Calculated properties

1. monoclinic Ca₄Pd₄Si₃ [No. 15], r²SCAN geometry, b < c < a setting: r2SCAN+SOC + Boltzmann transport with a constant mean free path (remark: the same calculation in r2SCAN missed its lab check) 1/(e·abs(mean RH)) at 295 K 2.29 ×10²² cm⁻³, Hall mobility μH at 295 K per nanometer of mean free path 0.911 cm²/Vs
2. hexagonal BaTaSe₃ [No. 194], at the r2SCAN equilibrium geometry: r2SCAN+SOC + Boltzmann transport with a constant mean free path (remark: the same calculation in r2SCAN missed its lab check; without dispersion, so weakly bound layers or chains may lie too far apart; so anisotropic that a polycrystal's value can lie far from the mean) 1/(e·abs(mean RH)) at 295 K 0.241 ×10²² cm⁻³, Hall mobility μH at 295 K per nanometer of mean free path 4.95 cm²/Vs
3. cubic Li₃Pb [No. 225], at the r2SCAN equilibrium geometry: HSE06 + Boltzmann transport with a constant mean free path (remark: the same calculation in r2SCAN missed its lab check) 1/(e·abs(mean RH)) at 295 K 2.53 ×10²² cm⁻³, Hall mobility μH at 295 K per nanometer of mean free path 1.93 cm²/Vs
4. orthorhombic YAuAl [No. 62], at the r2SCAN equilibrium geometry, lattice constants ordered b < a < c: PBEsol + Boltzmann transport with a constant mean free path (remark: the same calculation in r2SCAN missed its lab check; so anisotropic that a polycrystal's value can lie far from the mean) 1/(e·abs(mean RH)) at 295 K 4.17 ×10²² cm⁻³, Hall mobility μH at 295 K per nanometer of mean free path 0.822 cm²/Vs
5. cubic Li₃Tl [No. 225], at the r2SCAN equilibrium geometry: HSE06 + Boltzmann transport with a constant mean free path (remark: the same calculation in r2SCAN missed its lab check) 1/(e·abs(mean RH)) at 295 K 10.0 ×10²² cm⁻³, Hall mobility μH at 295 K per nanometer of mean free path 0.605 cm²/Vs
6. β-MgPd₃, at the r2SCAN equilibrium geometry: HSE06 + Boltzmann transport with a constant mean free path (remark: the same calculation in r2SCAN missed its lab check) 1/(e·abs(mean RH)) at 295 K 17.1 ×10²² cm⁻³, Hall mobility μH at 295 K per nanometer of mean free path 0.394 cm²/Vs
7. hexagonal LuNiP [No. 194], at the r2SCAN equilibrium geometry: HSE06 + Boltzmann transport with a constant mean free path (remark: the same calculation in r2SCAN missed its lab check) 1/(e·abs(mean RH)) at 295 K 5.30 ×10²² cm⁻³, Hall mobility μH at 295 K per nanometer of mean free path 0.637 cm²/Vs
8. trigonal Ni₂In₃ [No. 164], at the r2SCAN equilibrium geometry: HSE06 + Boltzmann transport with a constant mean free path (remark: the same calculation in r2SCAN missed its lab check) 1/(e·abs(mean RH)) at 295 K 3.35 ×10²² cm⁻³, Hall mobility μH at 295 K per nanometer of mean free path 1.37 cm²/Vs
9. tetragonal Zr₂PdSb₃ [No. 115], at the r2SCAN equilibrium geometry: HSE06 + Boltzmann transport with a constant mean free path (remark: the same calculation in r2SCAN missed its lab check; so anisotropic that a polycrystal's value can lie far from the mean) 1/(e·abs(mean RH)) at 295 K 1.27 ×10²² cm⁻³, Hall mobility μH at 295 K per nanometer of mean free path 2.41 cm²/Vs
10. hexagonal Zr₅AgSb₃ [No. 193], at the r2SCAN equilibrium geometry: PBEsol + Boltzmann transport with a constant mean free path (remark: the same calculation in r2SCAN missed its lab check; so anisotropic that a polycrystal's value can lie far from the mean) 1/(e·abs(mean RH)) at 295 K 0.681 ×10²² cm⁻³, Hall mobility μH at 295 K per nanometer of mean free path 3.69 cm²/Vs
11. tetragonal TiSb₂ [No. 140], at the r2SCAN equilibrium geometry: r2SCAN + Boltzmann transport with a constant mean free path (remark: this method missed its lab check) 1/(e·abs(mean RH)) at 295 K 0.152 ×10²² cm⁻³, Hall mobility μH at 295 K per nanometer of mean free path 5.63 cm²/Vs
12. hexagonal MgIr₂ [No. 194], at the r2SCAN equilibrium geometry: LAK + Boltzmann transport with a constant mean free path (remark: the same calculation in r2SCAN missed its lab check) 1/(e·abs(mean RH)) at 295 K 2.59 ×10²² cm⁻³, Hall mobility μH at 295 K per nanometer of mean free path 2.18 cm²/Vs
13. LaRuSi3 [I4mm], r2SCAN structure: LAK + Boltzmann transport with a constant mean free path (remark: the same calculation in r2SCAN missed its lab check) 1/(e·abs(mean RH)) at 295 K 4.25 ×10²² cm⁻³, Hall mobility μH at 295 K per nanometer of mean free path 0.866 cm²/Vs
14. hexagonal Cs₇O [No. 187], at the r2SCAN equilibrium geometry: LAK + Boltzmann transport with a constant mean free path (remark: the same calculation in r2SCAN missed its lab check) 1/(e·abs(mean RH)) at 295 K 0.437 ×10²² cm⁻³, Hall mobility μH at 295 K per nanometer of mean free path 1.95 cm²/Vs
15. orthorhombic LiLaGe₂ [No. 62], at the r2SCAN equilibrium geometry, lattice constants ordered b < a < c: r2SCAN + Boltzmann transport with a constant mean free path (remark: this method missed its lab check; the bands' parts of the mean Hall coefficient nearly cancel, so unequal scattering could change even its sign; so anisotropic that a polycrystal's value can lie far from the mean) 1/(e·abs(mean RH)) at 295 K 4.43 ×10²² cm⁻³, Hall mobility μH at 295 K per nanometer of mean free path 0.305 cm²/Vs
16. rhombohedral Ta₆Zn₇ [No. 166], at the r2SCAN equilibrium geometry: r2SCAN+SOC + Boltzmann transport with a constant mean free path (remark: the same calculation in r2SCAN missed its lab check) 1/(e·abs(mean RH)) at 295 K 0.590 ×10²² cm⁻³, Hall mobility μH at 295 K per nanometer of mean free path 3.23 cm²/Vs
17. hexagonal BaPdAs [No. 187], at the r2SCAN equilibrium geometry: r2SCAN + Boltzmann transport with a constant mean free path (remark: this method missed its lab check; without dispersion, so weakly bound layers or chains may lie too far apart; so anisotropic that a polycrystal's value can lie far from the mean) 1/(e·abs(mean RH)) at 295 K 0.853 ×10²² cm⁻³, Hall mobility μH at 295 K per nanometer of mean free path 4.00 cm²/Vs
18. tetragonal Mo₅Si₃ [No. 140], at the r2SCAN equilibrium geometry: r2SCAN + Boltzmann transport with a constant mean free path (remark: this method missed its lab check; the bands' parts of the mean Hall coefficient nearly cancel, so unequal scattering could change even its sign) 1/(e·abs(mean RH)) at 295 K 4.00 ×10²² cm⁻³, Hall mobility μH at 295 K per nanometer of mean free path 0.978 cm²/Vs
19. Y2Ni12As7 [P-6], r2SCAN structure: PBEsol + Boltzmann transport with a constant mean free path (remark: the same calculation in r2SCAN missed its lab check; so anisotropic that a polycrystal's value can lie far from the mean) 1/(e·abs(mean RH)) at 295 K 0.721 ×10²² cm⁻³, Hall mobility μH at 295 K per nanometer of mean free path 3.11 cm²/Vs
20. tetragonal CaAu₂Ge₂ [No. 139], at the r2SCAN equilibrium geometry: r2SCAN + Boltzmann transport with a constant mean free path (remark: this method missed its lab check; the bands' parts of the mean Hall coefficient nearly cancel, so unequal scattering could change even its sign) 1/(e·abs(mean RH)) at 295 K 7.75 ×10²² cm⁻³, Hall mobility μH at 295 K per nanometer of mean free path 0.562 cm²/Vs
21. Ta₃AlC₂ MAX phase, at the r2SCAN equilibrium geometry: PBEsol + Boltzmann transport with a constant mean free path (remark: the same calculation in r2SCAN missed its lab check) 1/(e·abs(mean RH)) at 295 K 0.379 ×10²² cm⁻³, Hall mobility μH at 295 K per nanometer of mean free path 2.28 cm²/Vs
22. NbVP [Pnma], r2SCAN structure, axes b < a < c: LAK + Boltzmann transport with a constant mean free path (remark: the same calculation in r2SCAN missed its lab check) 1/(e·abs(mean RH)) at 295 K 3.75 ×10²² cm⁻³, Hall mobility μH at 295 K per nanometer of mean free path 1.43 cm²/Vs
23. hexagonal Hf₄Al₃ [No. 191], at the r2SCAN equilibrium geometry: HSE06 + Boltzmann transport with a constant mean free path (remark: the same calculation in r2SCAN missed its lab check; the mean Hall coefficient's sign depends on the scattering that is assumed; so anisotropic that a polycrystal's value can lie far from the mean) 1/(e·abs(mean RH)) at 295 K 1.00 ×10²² cm⁻³, Hall mobility μH at 295 K per nanometer of mean free path 2.64 cm²/Vs
24. tetragonal BaNiSn₃ [No. 107], at the r2SCAN equilibrium geometry: PBEsol + Boltzmann transport with a constant mean free path (remark: the same calculation in r2SCAN missed its lab check) 1/(e·abs(mean RH)) at 295 K 3.23 ×10²² cm⁻³, Hall mobility μH at 295 K per nanometer of mean free path 0.992 cm²/Vs